Calculated properties

1. (V_O + H) near the interface of GaN(0001) with overlying Al₂O₃, 4.8 Å deep in a-Al₂O₃ on Ga-face GaN (0001), interface 1: HSE06 (remark: one site in one model; includes a wider rearrangement of the stack; the defect moves or rebonds away from this site; a lower structure may be missing; the passivant doesn't stay bonded at the defect; not checked against measurements) defect passivation energy with a reservoir of H₂ molecules and a mid-gap Fermi level in GaN (negative for an exothermic reaction) 0.21 eV
2. O vacancy with added 2 H near the interface of SiO2 on the polar faces of 4H-SiC, depth 5.0 Å from interface 1 into amorphous SiO₂, 4H-SiC Si face (0001): HISS (remark: one site in one model; not checked against measurements) energy change on passivation with the atomic chemical potential set by H₂ molecules and the Fermi level at the center of the 4H-SiC bandgap (negative if energy is released) -1.81 eV
3. O-deficient site (V_O) with 2 H added, close to the a-HfO₂/a-SiO₂ interface, 2.7 Å into the a-HfO₂ from interface 1: HISS (remark: one site in one model; includes a wider rearrangement of the stack; a lower structure may be missing; not checked against measurements) ΔE of the passivation reaction with H₂ molecules as reference, E_F = midgap of a-HfO₂ (ΔE < 0 exothermic) -0.39 eV
4. vacant O site with 2 additional H near the a-SiO₂/a-InGaZnO₄ interface (model #2), 1.2 Å into the a-InGaZnO₄ from interface 1: r2SCAN (remark: one site in one model; the defect moves or rebonds away from this site; an unsure charge correction; a lower structure may be missing; the passivant doesn't stay bonded at the defect; not checked against measurements) ΔE of the passivation reaction with H₂ molecules as reference, E_F = midgap of a-InGaZnO₄ (ΔE < 0 exothermic) -2.24 eV
5. Si dangling bond (backed by two Si and one O) with added H near the interface of SiO2 on Si0.75Ge0.25(001) strained to Si, within Si₀.₇₅Ge₀.₂₅, 0.8 Å from interface no. 2: HISS (remark: one site in one model; a lower structure may be missing; the same calculation in HSE06 missed its lab check) defect passivation energy with a reservoir of H₂ molecules and a mid-gap Fermi level in Si₀.₇₅Ge₀.₂₅ (negative for an exothermic reaction) -1.13 eV
6. C on O's site with added H near the interface of amorphous Al2O3 on amorphous InGa3Zn2O8, 5.9 Å into the amorphous InGa3Zn2O8 from interface 1: r2SCAN (remark: one site in one model; includes a wider rearrangement of the stack; an unsure charge correction; the passivant doesn't stay bonded at the defect; its depth differs with its charge; not checked against measurements) ΔE of the passivation reaction with H₂ molecules as reference, E_F = midgap of a-InGa₃Zn₂O₈ (ΔE < 0 exothermic) -1.20 eV
7. O vacancy with added 2 H near the interface of SiO2 on Si(001) (model 2), 5.2 Å into the a-SiO₂ from interface 1: HSE06 (remark: one site in one model; not checked against measurements) ΔE_rxn for passivation (ref. molecular H₂, E_F at Si midgap, neg. = exothermic) -1.40 eV